TaNbN₂ [P6̄] by r2SCAN → ρ 10.96 g/cm3, decomposition energy ΔEd (compound minus competing phases) 6 meV per atom, cohesive energy 7.31 eV/atom, N(EF) 0.09 per eV per atom
CuAsP [P2₁/c] by PBEsol → computed band-gap energy 0.53 eV